Simulation summary

hybrid DFT (HSE06) gives interstitial O in amorphous InGaZnO4 (at a site where it rests at charge 0 as a peroxide ion, with O bonded to In at 2.16 Å, In at 2.40 Å, and O bonded to Ga at 1.86 Å, In at 2.24 Å) (remark: a learned potential made the glass; not checked against measurements, and a related check on crystals missed; one site in one model) an ε(-2/0) − Ev of 1.11 eV.

HSE06 on r2SCAN+rVV10 geometries gives a free-standing (011) film of 8 cation layers cut from polar orthorhombic (Pca21) HfO2 (polar axis c, with 1 × (NH2⁻ added on the positive face and H⁺ added on the negative face) per 37 Å² cell) (remark: this method missed its lab check; sensitive to the arrangement of H; the k-mesh can miss a band edge) an ionisation potential from the bulk valence band maximum at the positively polarised face of 7.97 eV and an ionization energy from the bulk VBM at the negative polar surface of 6.85 eV.

r2SCAN+rVV10 gives MoCl5 adsorbed on a full inhibitor layer of benzotriazole (bound by benzotriazole → C6H5N3*; 2.0 per nm²), less one molecule per cell, on clean (110) facet of W (in-plane cell area 1.48 nm²) a d(Mo_ads–W_surf), shortest of 2.66 angstrom, a d(Cl_ads–W_surf), shortest of 2.44 angstrom, a precursor Mo height relative to the top of the undisturbed layer (highest heavy atom) of 0.0 angstrom and a net Bader charge of the adsorbed molecule of -1.79 e.

r2SCAN+rVV10 predicts that the 4-formula-unit perovskite SrTiO3 cell containing 1 Zn and 2 Nb in place of Ti atoms (relaxed to zero stress, lowest-energy configuration sampled, SG P1) (remark: not checked against measurements) has an avg. bond distance for Sr of 2.725 angstrom, a minimum Sr bond distance d_min of 2.528 angstrom, an effective number of nearest neighbors around Sr of 10.0, a largest deviation of Sr from its ideal lattice site of 0.17 angstrom, an avg. bond distance for Nb of 1.973 angstrom and a minimum Nb bond distance d_min of 1.920 angstrom.